Simulation summary

YbZn2As2 (space group P-3m1), (11-20) surface, 8.3 Å film by HSE => calculated minimum vertical band gap 1.212 eV
InGa3AlSb5 (space group Cm) by BLYP (remark: doubtful: it includes the strain energy of another functional's geometry) => E_f -0.21 eV atom⁻¹
L12 TaIr3 (space group Pm-3m), Mn substituting for Ir, 1 in 24 by r²SCAN => density of electronic states g(E) within roughly 0.4 eV on either side of the Fermi level 0.356 states/eV per atom, electron spin polarization in an energy window around EF -0.78 %, largest atomic spin magnetic moment 3.454 Bohr magnetons
Nb3Au (space group Pm-3n), zirconium replacing gold (Zr_Au), 25% Zr doping by PBEsol+DMFT => largest long-lived d-shell local moment in the paramagnetic state 0.144 Bohr magnetons, largest instantaneous d-electron local moment 1.755 Bohr magnetons
ordered HgSe0.5Te0.5(110) surface (space group Pmn21), 12.0 Å thin film by HSE (remark: doubtful: the cells may differ in a second way, such as a distortion that only some of them made, so their differences needn't come from the stated change) => CBM depth below vacuum 4.09 eV
Ga3AlN2Sb2 (space group P1), neutral vacancy on the gallium sublattice (V_Ga) (site 1 of 6), 32-atom supercell, referenced to the pure elements by SCAN+rVV10 (remark: doubtful: it includes the strain energy of another functional's geometry) => formation energy E_f 0.91 eV
ScSbSe2S (space group Pm) by rVV10 => K0 35 GPa
Mg3BeC4N8 (space group I222) by GGA-PBEsol => avg. distance from Mg to its 4 NNs 2.065 Å
Ag5Cu3 (space group Pmm2) by HSE => density of electronic states g(E) within roughly 0.4 eV on either side of the Fermi level 0.229 states/eV per atom
orthorhombic MnCoGe(001) surface, 3.5 Å thin film by PBEsol+SOC => E_surf 2.23 J/m²
MoRuNi, film with its surfaces parallel to the (010) planes, about 8 Å thick, orientation given in the ordered crystal's axes, with cobalt in place of the outermost nickel by r²SCAN => density of electronic states g(E) within roughly 0.2 eV on either side of the Fermi level 0.834 states/eV per atom, electron spin polarization in an energy window around EF -16.18 %, largest atomic spin magnetic moment 1.789 Bohr magnetons
SrIrBN(100) surface (space group P4/nmm), 13.1 Å thin film by HSE12 => density of electronic states g(E) within roughly 0.2 eV on either side of the Fermi level 0.192 states/eV per atom